B2GP-PLYP-D3(BJ)//ωB97X-D3(BJ) run on electron-attachment-induced dissociation of gaseous SiF into Si⁻ and a neutral fluorine atom (remark: not checked against measurements) finished: thermochemical threshold energy at 0 K = 4.78 eV
ωB97M-V//ωB97X-D3(BJ) run on electron-induced heterolytic cleavage CrI₂ → CrI⁺ + I⁻ in the gas phase (remark: not checked against measurements) finished: thermochemical threshold energy at 0 K = 7.37 eV
r2SCAN-D4//ωB97X-D3(BJ) run on gas-phase dissociative ionization e⁻ + SiBr(OMe)2 → Si(OMe)2 + Br⁺ + 2 e⁻ (remark: not checked against measurements) finished: thermochemical threshold energy at 0 K = 14.20 eV
r2SCAN-D4//ωB97X-D3(BJ) run on gas-phase dissociative ionization e⁻ + LaCl3(OMe2) → LaCl3 + Me2O⁺ + 2 e⁻ (remark: not checked against measurements) finished: thermochemical threshold energy at 0 K = 10.61 eV